First-principles data

crystal, system, functional, remark, result
gas-phase abstraction Rh(C2H4)2(acac) + F → Rh(CH3C(O)CHC(CH2)O)(C2H4)2 + HF, acac: acetylacetonate, PW6B95-D3(BJ)//ωB97X-D3(BJ), the same calculation in ωB97M-V missed its lab check on activation energies, activation enthalpy ΔH‡ at 298 K for the doublet pathway from isolated reactants -116.9 kJ mol⁻¹
α-cristobalite SiO2(101) slab with 4.9 single Si–OH groups per square nanometer of surface, "reaction O-InMe2* + H2Se → O-InMe(SeH)* + CH4 (co-reactant's ligand exchange; following O-H* + InMe3 → O-InMe2* + CH4; the grafted In is bonded to one O and one OH of the surface), 1.63 nm² surface cell", r2SCAN+rVV10, charges from the smooth valence density, q_Bader(reacting O) at the TS -1.46 e; q_Bader(reacting In) at the TS 1.44 e; q_Bader(reacting C) at the TS -0.47 e; q_Bader(reacting Se) at the TS -0.41 e